Computed values

The (100) surface of Mn4GaAl5 [C2/m] (5.9 Å film) was studied in r2SCAN+rVV10, where its WF equals 4.40 eV.

Within mBEEF, Mg3FeO4 [Pm-3m] is found to have a density of states N(E) averaged over approximately E$_{F}$ ± 0.4 eV of 0.337 states/eV per atom, a spin polarization around the Fermi energy of -99.97 %, a maximum local spin moment of 3.653 μ_B and a ΔH$_{mix}$ relative to FeO (Fm-3m) and MgO (Fm-3m) of 44.07 meV per atom.

Within PET-OMat-S (machine-learned potential), Ca$_{3}$In$_{3}$MgSr [R3m, no. 160] is found to have a B$_{0}$ of 31 GPa.

A neutral strontium self-interstitial (Sr$_{i}$) in CaSr$_{11}$ [P4/mmm, no. 123] (24 atoms/cell) was studied in SCAN+rVV10, where its density of states N(E) averaged over approximately E$_{F}$ ± 0.4 eV equals 1.235 states/eV per atom.

Within r2SCAN meta-GGA, the (001) surface plane of CdGeK$_{2}$Se$_{4}$ [I-42m, no. 121] (film thickness 10.2 Å) is found to have a valence band maximum below the vacuum level of 5.46 eV.

The (001) surface plane of AuSn$_{2}$ [C2/c, no. 15] (film thickness 8.6 Å) was studied in vdW-DF2 (remark: doubtful: it includes the strain energy of another functional's geometry), where its surface energy equals 0.12 J m⁻².

Within HSE06 hybrid DFT, a rhodium substitutional (RhGe) (site 2 of 2) in Ge [P4$_{3}$2$_{1}$2, no. 96] (1 in every 24 substituted) (remark: doubtful: it includes the strain energy of another functional's geometry) is found to have a substitutional energy of 0.89 eV.

Within DFT (PBEsol), a neutral Ga-on-Sb antisite (site 1 of 4) in Ga2AlSb3 [Pmm2] (24-atom cell) (remark: doubtful) is found to have a M$_{tot}$ per cell of 0.419 μ_B and a maximum local spin moment of 0.053 μ_B.

Within DFT (PBEsol), a titanium atom occupying a vanadium lattice site (Ti$_{V}$) (6-fold site) in B$_{4}$Mo$_{3}$V$_{3}$ [C2, no. 5] (1 in every 9 substituted) is found to have a substitutional energy of -0.37 eV.

Within r2SCAN meta-GGA, a neutral iron vacancy (VFe) in Fe$_{2}$O$_{9}$Pb$_{3}$Ta [P-3m1, no. 164] (relative to the pure elements, supercell of 30 atoms) (remark: doubtful) is found to have a formation energy of 5.45 eV.

Within r2SCAN meta-GGA, RhZn15 [P312] is found to have a length of lattice vector a of 5.467 Å and a unit cell dimension c of 8.573 Å.

Within r2SCAN+SOC, Bi substituting for Ge in Cu2GeSe3 [P31m] (1 in 6) is found to have a density of states N(E) averaged over approximately E$_{F}$ ± 0.4 eV of 0.388 states/eV per atom.

A neutral phosphorus-on-gallium antisite defect (PGa) (site 4 of 4) in Ga$_{6}$N$_{5}$P [R3, no. 146] (relative to the pure elements, supercell of 24 atoms) was studied in vdW-DF2 (remark: doubtful: it includes the strain energy of another functional's geometry), where its formation energy equals 3.51 eV.

Within HSE06 hybrid DFT, a niobium atom occupying a tantalum lattice site (NbTa) (site 1 of 2) in C$_{5}$MoSi$_{2}$Ta$_{2}$ [P3m1, no. 156] (12.5% Nb doping) is found to have a density of states N(E) averaged over approximately E$_{F}$ ± 0.4 eV of 0.328 states/eV per atom.

Within DFT (PBEsol), the (010) surface plane of orthorhombic-I O$_{2}$Zr (film thickness 5.0 Å) is found to have a valence band maximum below the vacuum level of 7.21 eV.

Ir$_{2}$RhTe$_{6}$ [C2/m, no. 12] was studied in PET-MAD-S 1.6 (machine-learned potential), where its formation enthalpy equals -0.38 eV/atom.